First-principles data

* K2GeBr2Cl2 in Pbam: the Bethe-Salpeter equation (on r2SCAN's bands) BSE-calculated electron–hole binding energy of the lowest-lying spin-singlet exciton 0.956 eV, energy separation from S1 to the first bright excitonic state 463 meV, E(first non-dark singlet) − E(S1) 0.000 meV, total oscillator strength per unit volume of the lowest-energy bright exciton 0.16 per nm³, oscillator strength of the first bright exciton along its strongest polarization direction 0.5 per nm³, energy of the lowest singlet exciton relative to the lowest triplet 709.2 meV
* β-HfNCl: the Bethe-Salpeter equation (on r2SCAN's bands) BSE-calculated electron–hole binding energy of the lowest-lying spin-singlet exciton 0.485 eV, energy of the lowest singlet exciton relative to the lowest triplet 43.4 meV
* NaZr2Se3Br3 in P31m: the Bethe-Salpeter equation (on r2SCAN's bands) BSE-calculated electron–hole binding energy of the lowest-lying spin-singlet exciton 0.677 eV, energy separation from S1 to the first bright excitonic state 62 meV, energy of the lowest singlet exciton relative to the lowest triplet 163.4 meV
* CsBrF6 in R-3: the Bethe-Salpeter equation (on r2SCAN's bands) BSE-calculated electron–hole binding energy of the lowest-lying spin-singlet exciton 2.535 eV, energy separation from S1 to the first bright excitonic state 0.000 meV, E(first non-dark singlet) − E(S1) 0.000 meV, total oscillator strength per unit volume of the lowest-energy bright exciton 1.08 per nm³, oscillator strength of the first bright exciton along its strongest polarization direction 1.6 per nm³, energy of the lowest singlet exciton relative to the lowest triplet 1781.7 meV
* vacancy-ordered double perovskite Cs2SnCl6 in Fm-3m: the Bethe-Salpeter equation (on r2SCAN's bands) BSE-calculated electron–hole binding energy of the lowest-lying spin-singlet exciton 1.258 eV, energy separation from S1 to the first bright excitonic state 468 meV, E(first non-dark singlet) − E(S1) 468 meV, total oscillator strength per unit volume of the lowest-energy bright exciton 0.87 per nm³, oscillator strength of the first bright exciton along its strongest polarization direction 0.9 per nm³, energy of the lowest singlet exciton relative to the lowest triplet 227.4 meV
* PbBrCl in P3m1: the Bethe-Salpeter equation (on r2SCAN's bands) BSE-calculated electron–hole binding energy of the lowest-lying spin-singlet exciton 0.324 eV, energy separation from S1 to the first bright excitonic state 0.000 meV, total oscillator strength per unit volume of the lowest-energy bright exciton 0.20 per nm³, energy of the lowest singlet exciton relative to the lowest triplet 206.2 meV
* HB4O5F3 in P1, gap: G0W0: the Bethe-Salpeter equation (on r2SCAN's bands) BSE-calculated electron–hole binding energy of the lowest-lying spin-singlet exciton 1.988 eV, energy separation from S1 to the first bright excitonic state 0.000 meV, E(first non-dark singlet) − E(S1) 0.000 meV, total oscillator strength per unit volume of the lowest-energy bright exciton 0.46 per nm³, oscillator strength of the first bright exciton along its strongest polarization direction 1.4 per nm³, energy of the lowest singlet exciton relative to the lowest triplet 417.5 meV
* valentinite (Sb2O3): the Bethe-Salpeter equation (on r2SCAN's bands) BSE-calculated electron–hole binding energy of the lowest-lying spin-singlet exciton 0.209 eV, E(first non-dark singlet) − E(S1) 0.000 meV, energy of the lowest singlet exciton relative to the lowest triplet 56.9 meV